- amorphous InGaZnO4 cooled from the melt at 270 K/ps, O atom (bonded to 2 In and 1 Zn; 3.68 Å from the defect) at interstitial H (charge +1; as a hydroxyl; nearest metals Ga at 2.4 Å, In at 2.6 Å, In at 2.8 Å, Zn at 2.9 Å and Ga at 3.1 Å): r2SCAN (remark: not checked against measurements; a learned potential made the glass; without the cell's charged background, about 0.2 eV higher per unit of positive charge; with the core hole its sign may differ) O 1s XPS binding energy shift (initial-state approximation) referenced to the mean of all O sites in the defect-free film -0.21 eV, initial-state contribution to the O 1s binding energy shift, referenced to the same atom with no defect present 0.32 eV